When a tungsten interstitial (W$_\text{i}$) in 4H-silicon carbide (4H polytype, charge +4, atom: W with 6 C at 1.87 to 2.67 Å and 5 Si at 2.26 to 2.49 Å, part of the defect) is calculated with PBEsol ΔSCF on r2SCAN geometries (remark: such values missed their lab check, which had only other elements), the W 4f BE shift referenced to the W_i defect with charge 0 is 3.76 eV. We ran PBEsol ΔSCF on r2SCAN geometries on N on O's site next to W on Hf's site in HfZrO4 in Pc (polar orthorhombic phase, Hf and Zr in alternate (001) planes, charge +3, on the O site with 2 Hf at 2.04 to 2.13 Å and 1 Zr at 2.17 Å, atom: W with 1 N at 1.86 Å and 6 O at 1.90 to 2.22 Å, part of the defect) (remark: such values missed their lab check, which had only other elements) and found that its W 4f core-level shift with respect to W_Hf in the +2 charge state is -0.59 eV. We ran LAK ΔSCF on r2SCAN geometries on a W atom (bonded to 2 O at 2.06 to 2.14 Å, 1 N at 2.13 Å and 6 W at 2.69 to 3.24 Å; bonded to the added N; in the electrode's outer plane) at N on O's site (1.2 Å outside the electrode's outer plane) in a stack of sandwich of non-crystalline Al$_{2}$O$_{3}$ between tungsten (110) slabs enriched in oxygen by 6.2 atoms per nm² (remark: atoms' shifts narrowly missed their lab check; one small model of the interface; the stack has a lower, rebuilt form) and found that its W 4f binding energy shift with respect to the same atom without the defect is -0.08 eV. When a W atom (bonded to 5 Se at 2.49 to 2.54 Å and 1 W at 3.09 Å; 2.5 Å from the defect's centre; 3.1 Å into the monolayer WSe2 from the other interface) at a Se vacancy (charge -1; spin moment 1 μB; 1.6 Å into the monolayer WSe2 from the interface) in a stack of a-HfO$_{2}$-coated WSe$_{2}$ monolayer is calculated with HSE06 ΔSCF on HSE06+D3(BJ) geometries (remark: atoms' shifts narrowly missed their lab check; one small model of the interface; the mean of any spin-split line), the tungsten 4f binding-energy shift relative to the mean line inside defect-free monolayer WSe$_{2}$ is -0.64 eV. When a W atom (bonded to 2 O at 2.08 to 2.11 Å and 8 W at 2.74 to 3.40 Å; 2.4 Å from the defect's centre; in the electrode's outer plane that the polarization points towards) at an O vacancy (2.1 Å into the orthorhombic Hf0.5Zr0.5O2 from the electrode's outer plane that the polarization points towards) in a stack of orthorhombic Hf$_{0.5}$Zr$_{0.5}$O$_{2}$ capacitor with W(001) electrodes and 6.0 excess oxygen atoms per nm² is calculated with LAK ΔSCF on r2SCAN geometries (remark: atoms' shifts narrowly missed their lab check; one small model of the interface; the stack has a lower, rebuilt form), the W 4f binding energy shift with respect to the same atom without the defect is -0.17 eV.